First-principles data

r²SCAN+rVV10 gives BMe3 adsorbed on bare anatase TiO2(101) (molecular adsorption, coverage 0.86 nm⁻²) a deformation energy of the surface of 0.04 eV, an adsorbate strain energy (distortion/interaction analysis) of 0.04 eV, a ΔE_int of the deformed adsorbate and slab of -0.72 eV and an adsorption energy contribution from nonlocal vdW correlation of -0.33 eV. HSE06 hybrid DFT predicts that Sr on Hf's site in monoclinic HfO2 (space group P21/c) (net spin 2 μB at charge +2 and 1 μB at charge +1, in a metastable form at charge +2) has a mass-weighted structural difference ΔQ = (Σ mi ΔR_i²)^½ between charge states +2 and +1 of 3.60 amu^½ Å and a max. atomic displacement, +2/+1 of 0.22 Å. ωB97M-V//ωB97X-D3(BJ) gives the gas-phase dissociative ionization e⁻ + Al(OEt)3 → Al(OEt)2 + OEt⁺ (rearranged) + 2 e⁻ (remark: not checked against measurements) a thermochemical onset at 0 K of 11.22 eV. ωB97M-V//r²SCAN+rVV10 gives the etch step (*N)2(*NH)Si(NH2) + HF(g) + NH3(g) → (*N)2(*NH)SiF + NH3(g) + NH3(g) (HF replacing NH2, with NH3 as the proton's relay) on NH2/NH-terminated β-Si3N4(0001) (6.0 and 6.0 nm⁻², respectively) (1.50 nm² slab cell) (remark: not checked against measurements) an E_coads of both molecules before reaction (negative if bound) of -1.07 eV and a reaction energy from the separated reactants to the separated products of -0.99 eV. r²SCAN with HSE06 band edges predicts that arsenic at the zinc position (AsZn) in zinc-blende ZnSe has a no-phonon line energy for hole trapping by the defect in charge state 0 of 1.64 eV, a relaxation energy for hole capture in charge state 0 of 0.75 eV, an avg. phonon energy (h⁺ capture at q = 0) of 12 meV, a Huang–Rhys factor (lower bound) for hole capture in the 0 charge state of 62.5, a ΔEb (classical, nonradiative hole capture, q = 0) of 0.27 eV and a PL band width W(300 K) for hole capture by the 0 state of 0.47 eV. B3LYP-D4/C-PCM gives TS1 for Si–O bond cleavage in Si(OH)3-OSiH3 (SiO2 cluster model) by aqueous HF2⁻ (1 further explicit water, etchant at 1 mol/L, associative path; at this point: Si-F forms) a Si-O bond distance (bond to the leaving group) of 1.670 Å, a magnitude of the unstable-mode frequency of 124 1/cm, a forming Si–F bond distance of 2.111 Å and a bond angle between the attacking and departing groups of 179 deg. r²SCAN+rVV10 predicts that H2/graphene (one molecule, free-standing sheet, one C6 ring missing, 6 rim C replaced by O) has a zero-point energy shift of the penetration transition state relative to the free-gas limit of 0.070 eV. DFT-LDA predicts that the layered hexagonal polymorph of AlN with its layers kept planar (lattice-matched in plane to wurtzite (0001), biaxially strained by +3%) (remark: not checked against measurements) has a total energy relative to the wurtzite-structure film of 182.8 meV per formula unit.